r2SCAN+rVV10 gives Ta(NMe2)5 adsorbed on hydroxylated monoclinic ZrO2(-111), with 4.5 bridging OH per nm² (coverage 0.75 per nm², intact) (remark: at best metastable, as a reacted form is lower in r2SCAN+rVV10; a bond of the surface opens) a net Bader charge on the adsorbate of 0.00 e and a vacuum level shift on adsorption of 0.20 eV. r2SCAN predicts that a C<sub>O</sub>-Ta<sub>Hf</sub> pair in monoclinic hafnium dioxide (charge +2, at a 3-fold site of O, C1 symmetry, local vibrational mode: the only one, mainly a stretch of O-C) (remark: its lab check passed, but had no case like this) has an isotope shift of the harmonic wavenumber (¹³C in place of ¹²C at the defect's C) of -23.7 cm-1 and an isotope shift of the harmonic wavenumber (¹⁸O in place of ¹⁶O at an O 1.45 Å from the defect's C) of -12.3 cm-1. DD-PBE0 gives interstitial F in amorphous InGaZnO4 (at a site where it rests at charge -1 as a fluoride ion, with F bonded to Ga at 1.90 Å, Zn at 2.07 Å, Fermi level at the conduction band minimum, against ½F2) (remark: a learned potential made the glass; not checked against measurements; one site in one model) a formation energy (charge -1) of -3.41 eV. r2SCAN+rVV10 gives a surface O atom (bonded to H and Si, and to Hf of the adsorbate; level with the adsorbate-free surface's top heavy atom) beside the adsorbed product of the step O-HfCl3* + iPrOH → O-HfCl2(OiPr)* + HCl (earlier: HfCl4 binds at O-H and loses Cl as HCl) on (101) surface of α-cristobalite SiO<sub>2</sub> with a single-silanol density of 4.9 nm⁻² (coverage 0.61 per nm²) (remark: the product may have lower forms) a bond length O-H of 0.97 Å, a bond length O-Si of 1.67 Å and a bond length O-Hf (to the adsorbate) of 2.41 Å. r2SCAN-D4/SMD//B3LYP-D4 with 12 explicit outer waters gives [Cu(NO<sub>3</sub>)(H<sub>2</sub>O)<sub>5</sub>]⁺(aq) + NO<sub>3</sub>⁻(aq) ⇌ [Cu(NO<sub>3</sub>)<sub>2</sub>(H<sub>2</sub>O)<sub>4</sub>](aq) + H<sub>2</sub>O (ligand, in any protonation state: nitrate) (remark: the same calculation in ωB97M-V/SMD missed its lab check; the method's mean absolute error on like measurements is 1.9 log units) a log10 of the binding constant at 25 °C of 1.3. r2SCAN ΔSCF on r2SCAN+rVV10 geometries gives an N atom (in C6H16NSi; bonded to 2 C and Si, and to Si of the surface) of reacted SiH3(NiPr2) (split into C6H16NSi (on Co and Si) and H (on Co and Si)) on Si-terminated bare CoSi<sub>2</sub>(111) surface (outermost trilayer Si-Co-Si) (coverage 0.91 per nm²) (remark: not checked against measurements; other products may be lower) a core-level N 1s binding-energy shift (relative to N bonded to 2 C and Si in gaseous SiH3(NiPr2), after adding the adsorbate-free surface's work function) of 0.03 eV, an initial-state part of the N 1s shift (relative to N bonded to 2 C and Si in gaseous SiH3(NiPr2), after adding the adsorbate-free surface's work function) of 2.84 eV and a final-state (screening) part of the N 1s shift (relative to N bonded to 2 C and Si in gaseous SiH3(NiPr2), after adding the adsorbate-free surface's work function) of -2.81 eV. scalar-relativistic CCSD(T) gives a free pair of neutral beryllium and nickel atoms (lowest electronic state found, relative to the separate atoms) (remark: not checked against measurements) an interaction energy (1.4 Å apart) of 0.648 eV, an interaction energy (1.5 Å apart) of -0.284 eV and an interaction energy (1.6 Å apart) of -0.812 eV. PBEsol predicts that the band of the Si-Si stretch of SiH3 bonded to Si (mixed with the motion of the slab's own bonds; one mode per cell) at the reacting site after the step SiH4(g) → SiH3* + H* (at the two atoms of one dimer (bare Si and bare Si)) on clean Si0.75Ge0.25(001)-2×1 (2.4 nm² cell) (remark: the product may have lower forms) has a harmonic wavenumber of 453 cm-1. ωB97M-V//ωB97X-D3(BJ) gives the gas-phase dissociation InMe(Me-amd) → In(Me-amd) + CH3 (Me-amd: N,N'-dimethylacetamidinato) (remark: not checked against measurements) a bond dissociation energy at 0 K of 0.94 eV. PBEsol predicts that sigma-5 (210)[001] symmetric tilt grain boundary in fcc Cu with Ge impurity (one solute atom per 0.86 nm²) (remark: only its sign in r2SCAN was checked against measurements) has a Rice-Wang change in the work of separation per solute atom (negative if embrittling) (solute at its most stable site on either fracture surface) of -0.51 eV. r2SCAN+rVV10 gives the reaction O-H* + Ru(EtCp)2 → O-Ru(EtCp)* + EtCpH (Ru(EtCp)2 = bis(ethylcyclopentadienyl)ruthenium) on TiN(111) terminated by a full O overlayer where the next N plane would sit, with one H per three O (0.93 nm² cell) (remark: this method missed its lab check on barriers; a higher saddle may lie on the way; crowded by its periodic images; the path was followed in a higher electronic state; the saddle covers only part of the step) an activation barrier (from the adsorbed state) of 2.23 eV and a transition-state energy (relative to the separated reactants) of 0.93 eV. transition-state theory on HSE06-D3(BJ)//r2SCAN+rVV10 gives HfCl4 adsorbed on a full inhibitor layer of 3-hexyne (bound by hexyne + H* → C6H11*; 2.7 per nm²) on a-TiO<sub>2</sub> slab with 4.1 surface OH per nm² (1.46 nm² cell, gas at 10 Pa) (remark: not checked against measurements; one patch of a glass that a learned potential made; with estimated vibrations) a log10 of the equilibrium fractional coverage by the intact molecule, ignoring reactions (250 °C) of 0.0.